DFT results

## Ti₂GaN MAX phase
r²SCAN+D3 results
unit-cell edge length a: 2.982 angstrom
unit-cell edge length c: 13.182 angstrom
lab value: a = 3.003 Å (hexagonal)